DFT results

## amorphous InGaZnO$_{4}$ generated with a cooling rate of 270 K/ps, O atom (bonded to 1 In, 1 Ga and 1 Zn at 1.80 to 2.10 Å), pristine structure from quench run 8
r²SCAN results
remark: such values missed their lab check; a learned potential made the glass
¹⁷O QCC (C_Q): 6.08 MHz
quadrupolar asymmetry parameter η$_{Q}$: 0.68

## amorphous In-Zn oxide (In:Zn = 1:3), O atom (bonded to 4 Zn; 3.45 Å from the defect) at an O vacancy holding one H (charge -1; as H on metal; the missing O was bonded to 1 In and 3 Zn; nearest metals Zn at 1.9 Å, Zn at 2.0 Å, Zn at 2.1 Å, In at 2.1 Å and Zn at 3.0 Å)
HSE06 on r2SCAN geometries results
remark: such values missed their lab check; a learned potential made the glass; it may ionize in a larger cell; metals trap two of the electrons, and in HSE06 such forms are almost never as stable as charge +1
¹⁷O QCC (C_Q): 2.42 MHz

## amorphous In-Ga oxide (In:Ga = 1:1), O atom (bonded to 3 Ga; 3.42 Å from the defect) at an O vacancy holding two H (charge +2; as one H on metal and a hydroxyl; the missing O was bonded to 1 In and 2 Ga; nearest metals Ga at 1.6 Å, In at 2.1 Å, Ga at 2.7 Å, Ga at 3.0 Å and In at 3.2 Å)
r²SCAN results
remark: such values missed their lab check; a learned potential made the glass
¹⁷O QCC (C_Q): 5.37 MHz
quadrupolar asymmetry parameter η$_{Q}$: 0.47

## amorphous indium gallium zinc oxide with an atomic ratio of In:Ga:Zn = 3:1:1, O atom (bonded to 4 In; 2.84 Å from the defect) at interstitial H (charge +1; as a hydroxyl; nearest metals In at 2.6 Å, In at 2.6 Å, In at 2.8 Å, In at 2.9 Å and In at 3.1 Å)
LAK on r2SCAN geometries results
remark: such values missed their lab check; a learned potential made the glass
¹⁷O QCC (C_Q): 1.70 MHz